Simulation summary

Q: What does HSE06 give for the complex formed by a Sn substitutional on Hf and a Zr substitutional on Hf (SnHf–ZrHf) in monoclinic hafnium oxide in P2_1/c?
A: The association energy (isolated defects minus complex) for Fermi level at the host's own trapped hole's level is -0.05 eV, the association energy (isolated defects minus complex) for EF at midgap is 0.00 eV, the association energy (isolated defects minus complex) for EF at the CBM is -0.05 eV and the association energy (isolated defects minus complex) for neutral defects is 0.00 eV.

Q: What does HSE06 give for the complex formed by a Cl substitutional on O and an Y substitutional on Al (ClO–YAl) in alpha-alumina (remark: the host may rearrange around Cl_O–Y_Al(-1); the host may rearrange around Cl_O(-1))?
A: The association energy (isolated defects minus complex) for Cl_O¹⁻ + Y_Al⁰ → (Cl_O–Y_Al)¹⁻ is 0.23 eV.

Q: What does HSE06 give for a carbon divacancy (VC–VC) in 4H-silicon carbide?
A: The association energy (isolated defects minus complex) for V_C²⁺ + V_C²⁺ → (V_C–V_C)⁴⁺ is -1.39 eV, the association energy (isolated defects minus complex) for V_C¹⁺ + V_C²⁺ → (V_C–V_C)³⁺ is -0.10 eV, the association energy (isolated defects minus complex) for V_C¹⁺ + V_C¹⁺ → (V_C–V_C)²⁺ is 1.12 eV, the association energy (isolated defects minus complex) for V_C⁰ + V_C¹⁺ → (V_C–V_C)¹⁺ is 1.58 eV, the association energy (isolated defects minus complex) for V_C⁰ + V_C⁰ → (V_C–V_C)⁰ is 1.66 eV and the association energy (isolated defects minus complex) for V_C¹⁻ + V_C⁰ → (V_C–V_C)¹⁻ is 2.01 eV.

Task: estimate the r2SCAN result for Fe on Ga's site next to Zr on Ga's site in β-Ga2O3 in C2/m.
Answer: association energy (isolated defects minus complex) for Fe_Ga⁰ + Zr_Ga¹⁺ → (Fe_Ga–Zr_Ga)¹⁺ 0.06 eV and association energy (isolated defects minus complex) for Fe_Ga¹⁻ + Zr_Ga¹⁺ → (Fe_Ga–Zr_Ga)⁰ 0.66 eV

Q: What does HSE06 give for Ti on Zr's site next to a vacancy of Zr in monoclinic ZrO2 in P21/c (remark: the host may rearrange around Ti_Zr–v_Zr(0); Ti_Zr–v_Zr can rearrange into a lower defect; the host may rearrange around v_Zr(0); v_Zr can rearrange into a lower defect)?
A: The association energy (isolated defects minus complex) for neutral defects is 0.44 eV.

Q: What does r2SCAN give for the complex formed by a Zr substitutional on Si and Cu at an interstitial site (Zr_Si–Cu_i) in alpha-quartz silica?
A: The association energy (isolated defects minus complex) for Zr_Si⁰ + Cu_i²⁺ → (Zr_Si–Cu_i)²⁺ is 0.50 eV and the association energy (isolated defects minus complex) for Zr_Si⁰ + Cu_i¹⁺ → (Zr_Si–Cu_i)¹⁺ is 0.36 eV.

Task: estimate the r2SCAN result for the complex formed by a Ga substitutional on Hf and a Ga substitutional on Hf (GaHf–GaHf) in ordered Hf0.5Zr0.5O2 in Pc (ordered alloy) (remark: the host may rearrange around Ga_Hf–Ga_Hf(0)).
Answer: association energy (isolated defects minus complex) for Ga_Hf⁰ + Ga_Hf⁰ → (Ga_Hf–Ga_Hf)⁰ 1.19 eV

Q: What does r2SCAN give for the complex formed by Zn at a substitutional site and C at an interstitial site (Zn_Si–C_i) in silicon (remark: Zn_Si–C_i(0) can rearrange into a lower defect; Zn_Si–C_i(0) has rearranged away from the named sites; the host may rearrange around Zn_Si–C_i(0); Zn_Si–C_i can rearrange into a lower defect)?
A: The association energy (isolated defects minus complex) for Zn_Si¹⁻ + C_i¹⁺ → (Zn_Si–C_i)⁰ is 2.39 eV.